Computed values

Formula & Space group & Functional & Result \\
\hline
Ba2PaScAs4 & P2/m & r2SCAN shifted to the HSE06 gap+SOC & static refractive index n(0) 3.67; electronic part of the relative permittivity (εel) 13.5; n at 589 nm 3.54; optical birefringence (λ → ∞) 0.194; optical anisotropy Δn (589 nm) 0.520; lowest photon energy with direct absorption coefficient α_dir ≥ 1 μm⁻¹ 0.63 eV \\
SnV(PO4)2 & P21/m & r2SCAN+U shifted to the HSE06 gap & static refractive index n(0) 1.79; electronic part of the relative permittivity (εel) 3.22; n at 589 nm 1.81; optical birefringence (λ → ∞) 0.067; optical anisotropy Δn (589 nm) 0.144; lowest photon energy with direct absorption coefficient α_dir ≥ 1 μm⁻¹ 1.65 eV \\
Ag3BiF6 & P21/c & r2SCAN shifted to the HSE06 gap & static refractive index n(0) 1.78; electronic part of the relative permittivity (εel) 3.16; n at 589 nm 1.82; optical birefringence (λ → ∞) 0.020; optical anisotropy Δn (589 nm) 0.025; Abbe number (νd) 27 \\
CsRbGeTeS2 & C2/m & r2SCAN+rVV10 shifted to the HSE06 gap & static refractive index n(0) 2.03; electronic part of the relative permittivity (εel) 4.14; n at 589 nm 2.14; optical birefringence (λ → ∞) 0.222; optical anisotropy Δn (589 nm) 0.299; lowest photon energy with direct absorption coefficient α_dir ≥ 1 μm⁻¹ 2.84 eV \\
CsBaScBr6 & P-31c & r2SCAN+rVV10 shifted to the HSE06 gap & static refractive index n(0) 1.72; electronic part of the relative permittivity (εel) 2.96; n at 589 nm 1.76; optical birefringence (λ → ∞) 0.022; optical anisotropy Δn (589 nm) 0.023; Abbe number (νd) 27 \\
Cs2Li2BaBr6 & C2/m & r2SCAN+rVV10 shifted to the HSE06 gap & static refractive index n(0) 1.65; electronic part of the relative permittivity (εel) 2.72; n at 589 nm 1.67; optical birefringence (λ → ∞) 0.021; optical anisotropy Δn (589 nm) 0.023; Abbe number (νd) 36 \\
Cs2CdSn & Cmcm & r2SCAN shifted to the HSE06 gap & static refractive index n(0) 3.14; electronic part of the relative permittivity (εel) 9.84; n at 589 nm 3.67; optical birefringence (λ → ∞) 0.624; optical anisotropy Δn (589 nm) 1.476; lowest photon energy with direct absorption coefficient α_dir ≥ 1 μm⁻¹ 1.01 eV \\
Bi3InS6 & Cmc21 & r2SCAN shifted to the HSE06 gap+SOC & static refractive index n(0) 3.49; electronic part of the relative permittivity (εel) 12.1; n at 589 nm 4.59; optical birefringence (λ → ∞) 0.098; optical anisotropy Δn (589 nm) 0.140; lowest photon energy with direct absorption coefficient α_dir ≥ 1 μm⁻¹ 1.61 eV \\
Rb3Np2O5F2 & I4/mmm & r2SCAN shifted to the HSE06 gap & static refractive index n(0) 1.89; electronic part of the relative permittivity (εel) 3.59; n at 589 nm 2.00; optical birefringence (λ → ∞) 0.187; optical anisotropy Δn (589 nm) 0.255; lowest photon energy with direct absorption coefficient α_dir ≥ 1 μm⁻¹ 2.74 eV \\
X1-Ho2SiO5 & - & r2SCAN shifted to the HSE06 gap & static refractive index n(0) 1.82; electronic part of the relative permittivity (εel) 3.33; n at 589 nm 1.84; optical birefringence (λ → ∞) 0.022; optical anisotropy Δn (589 nm) 0.024; Abbe number (νd) 60 \\
Ca3PuHf2N6 & C2/m & r2SCAN shifted to the HSE06 gap & static refractive index n(0) 2.87; electronic part of the relative permittivity (εel) 8.25; n at 589 nm 3.13; optical birefringence (λ → ∞) 0.535; optical anisotropy Δn (589 nm) 0.756; lowest photon energy with direct absorption coefficient α_dir ≥ 1 μm⁻¹ 1.44 eV \\
InGaAl2Br8 & P-3m1 & r2SCAN+rVV10 shifted to the HSE06 gap & static refractive index n(0) 1.82; electronic part of the relative permittivity (εel) 3.32; n at 589 nm 1.88; optical birefringence (λ → ∞) 0.073; optical anisotropy Δn (589 nm) 0.084; Abbe number (νd) 19 \\
NbBr2Cl2 & Immm & r2SCAN+rVV10 shifted to the HSE06 gap & static refractive index n(0) 2.31; electronic part of the relative permittivity (εel) 5.33; n at 589 nm 2.52; optical birefringence (λ → ∞) 0.306; optical anisotropy Δn (589 nm) 0.476; lowest photon energy with direct absorption coefficient α_dir ≥ 1 μm⁻¹ 2.53 eV \\
Tl3TeCl & C2/m & r2SCAN+rVV10 shifted to the HSE06 gap & static refractive index n(0) 3.25; electronic part of the relative permittivity (εel) 10.6; n at 589 nm 4.34; optical birefringence (λ → ∞) 0.247; optical anisotropy Δn (589 nm) 1.250; lowest photon energy with direct absorption coefficient α_dir ≥ 1 μm⁻¹ 1.52 eV \\
AuCl3 & P21/c & r2SCAN+rVV10 shifted to the HSE06 gap & static refractive index n(0) 2.21; electronic part of the relative permittivity (εel) 4.88; n at 589 nm 2.43; optical birefringence (λ → ∞) 0.398; optical anisotropy Δn (589 nm) 0.507; lowest photon energy with direct absorption coefficient α_dir ≥ 1 μm⁻¹ 2.63 eV \\
SiSeS & Ima2 & r2SCAN+rVV10 shifted to the HSE06 gap & static refractive index n(0) 2.16; electronic part of the relative permittivity (εel) 4.68; n at 589 nm 2.24; optical birefringence (λ → ∞) 0.210; optical anisotropy Δn (589 nm) 0.231; Abbe number (νd) 22 \\
LiPbBiCl6 & P-31c & r2SCAN+rVV10 shifted to the HSE06 gap & static refractive index n(0) 2.04; electronic part of the relative permittivity (εel) 4.16; n at 589 nm 2.12; optical birefringence (λ → ∞) 0.022; optical anisotropy Δn (589 nm) 0.021; Abbe number (νd) 18 \\
Lu2Cu2O2SeS & P4mm & r2SCAN shifted to the HSE06 gap & static refractive index n(0) 2.58; electronic part of the relative permittivity (εel) 6.66; n at 589 nm 2.75; optical birefringence (λ → ∞) 0.094; optical anisotropy Δn (589 nm) 0.159; lowest photon energy with direct absorption coefficient α_dir ≥ 1 μm⁻¹ 2.39 eV \\
DyCo(CN)6 & P63/mmc & r2SCAN shifted to the HSE06 gap & static refractive index n(0) 1.56; electronic part of the relative permittivity (εel) 2.44; n at 589 nm 1.58; optical birefringence (λ → ∞) 0.024; optical anisotropy Δn (589 nm) 0.026; Abbe number (νd) 38 \\
Tl2BiInBr6 & R3 & r2SCAN+rVV10 shifted to the HSE06 gap & static refractive index n(0) 2.31; electronic part of the relative permittivity (εel) 5.32; n at 589 nm 2.53; optical birefringence (λ → ∞) 0.070; optical anisotropy Δn (589 nm) 0.076; lowest photon energy with direct absorption coefficient α_dir ≥ 1 μm⁻¹ 2.67 eV \\
PmScS3 & Pnma & r2SCAN shifted to the HSE06 gap & static refractive index n(0) 2.60; electronic part of the relative permittivity (εel) 6.78; n at 589 nm 2.80; optical birefringence (λ → ∞) 0.068; optical anisotropy Δn (589 nm) 0.093; Abbe number (νd) 10 \\
KMoTeO6 & P-31c & r2SCAN shifted to the HSE06 gap & static refractive index n(0) 2.10; electronic part of the relative permittivity (εel) 4.42; n at 589 nm 2.91; optical birefringence (λ → ∞) 0.457; optical anisotropy Δn (589 nm) 1.454; lowest photon energy with direct absorption coefficient α_dir ≥ 1 μm⁻¹ 2.11 eV \\
MgHg4S5 & P3m1 & r2SCAN+rVV10 shifted to the HSE06 gap & static refractive index n(0) 2.76; electronic part of the relative permittivity (εel) 7.59; n at 589 nm 2.67; optical birefringence (λ → ∞) 0.103; optical anisotropy Δn (589 nm) 0.058; lowest photon energy with direct absorption coefficient α_dir ≥ 1 μm⁻¹ 0.75 eV \\
NaAlH4 & Cmcm & r2SCAN shifted to the HSE06 gap & static refractive index n(0) 1.62; electronic part of the relative permittivity (εel) 2.61; n at 589 nm 1.65; optical birefringence (λ → ∞) 0.032; optical anisotropy Δn (589 nm) 0.035; Abbe number (νd) 28 \\